First-principles data

Compound; Symmetry; Case; Theory; Remark; Result
GeO2; C2/m; (001) surface, 10.5 Å film; HISS; -; electron affinity 4.75 eV
CrTe2I; #12; nanosheet, 2-layer-thick film; r2SCAN+D3(BJ); -; electron affinity 4.50 eV
chalcopyrite CuBSe2; I-42d; I substituting for Se, 1 in 16; r2SCAN+rVV10; -; substitution energy 2.27 eV
Ru3Ir3Co; R3m; -; DFT (PBEsol); -; net moment 0.23 μB per atom
Ga3NiSc3Si2; #157; -; r2SCAN meta-GGA; -; density of states within about 0.4 eV of the Fermi level 0.418 states/eV per atom
Sn2Cu2Mg2Sr; #166; -; PET-MAD-S 1.6 (machine-learned potential); -; energy of formation -0.35 eV per atom
Ca2SrTe3; #164; (11-20) surface, 13.6 Å thick film; GAM; doubtful: it includes the strain energy of another functional's geometry; surface energy 0.51 J/m²
PtNiBa2O6; #156; -; optB88-vdW; -; calculated band gap 0.80 eV
Mo2SSeTe2; #6; S_Mo⁰ (next to 1 S, 1 Se and 4 Te), 36-atom supercell; r2SCAN+rVV10; -; "net spin moment of the cell 0.000 μB; largest spin moment on one atom 0.206 μB"
NiHf2GeSi; #12; -; PET-OMat-S (machine-learned potential); -; energy of formation -0.79 eV per atom
α-GaBr2; Pnna; (001) surface, 10.0 Å film; DFT (PBEsol); -; electron affinity 3.74 eV
K3NO3; #108; Cl_O (6-fold site), on 1 of 12 sublattice sites; r2SCAN+D4; -; substitution energy -1.27 eV
FeSb4; #5; Co_Fe, on 1 of 6 sublattice sites; r2SCAN+rVV10; -; substitution energy -0.34 eV
Ca3PClIBr; Pmmm; -; r2SCAN meta-GGA; -; energy of formation -2.03 eV per atom
Au3TiMg2; #123; (101) surface, 12.1 Å thick film; DFT (PBEsol); -; surface energy 1.42 J/m²
ZnCuCd5STe6; #1; pair arrangement: intermediate; mBEEF; doubtful: it includes the strain energy of another functional's geometry; interaction energy of the pair (negative for attraction) -0.125 eV
RhY6Te2; #157; S_Te, on 1 of 6 sublattice sites; HSE06 hybrid DFT; -; density of states within about 0.4 eV of the Fermi level 0.767 states/eV per atom
PrSF; #129; (100) surface, 3.9 Å thick film; HSEsol; -; net moment 0.67 μB per atom
CuNiLaSi2; #119; (100) surface, 4.1 Å thick film; r2SCAN meta-GGA; -; work function 3.56 eV
Ni6HfGe6; #191; (10-11) surface, 3.8 Å thick film; r2SCAN meta-GGA; -; work function 4.75 eV
TiMoS4; P-6m2; -; DFT-LDA; doubtful: the average over energy may be far from the value at the Fermi level itself, and can even change the other way; density of states within about 0.4 eV of the Fermi level 0.295 states/eV per atom
Pd2HfSi2; #139; (100) surface, 7.8 Å thick film; DFT-LDA; -; density of states within about 0.2 eV of the Fermi level 0.662 states/eV per atom
SrP; P-62m; -; r2SCAN+SOC; -; "calculated widest gap near the Fermi level 0.738 eV; calculated gap between filled and empty levels 0.738 eV"
NbReS2Te2; Imm2; neutral Te vacancy (next to 2 Nb and 1 Re), 36-atom cell; r2SCAN meta-GGA; -; density of states within about 0.4 eV of the Fermi level 0.492 states/eV per atom
CaSi3; #139; -; GAM; -; density of states within about 0.4 eV of the Fermi level 0.342 states/eV per atom
Sc2Pd2Pb; P4/mbm; neutral Pb vacancy, 30-atom cell; DFT (PBEsol); -; density of states within about 0.4 eV of the Fermi level 0.605 states/eV per atom
Cu2MgBa; #194; -; SOGGA; -; density of states within about 0.2 eV of the Fermi level 0.589 states/eV per atom
ZnCu2SiSe4; #1; -; DFT (PBEsol); -; volume 20.8 Å³ per atom
Hf2Y4As5P; #8; -; DFT (PBEsol); -; energy of formation -1.43 eV per atom
PtRhMnMg; #216; (110) surface, 4.3 Å thick film; HSE06 hybrid DFT; -; net moment 1.27 μB per atom
Y2HfP3; I4/mmm; neutral Hf-on-Y antisite, 30-atom cell; r2SCAN meta-GGA; -; density of states within about 0.4 eV of the Fermi level 0.279 states/eV per atom
WTi7C6N2; #6; Pb_Ti (site 1 of 7), on 1 of 14 sublattice sites; r2SCAN+rVV10; -; substitution energy 9.40 eV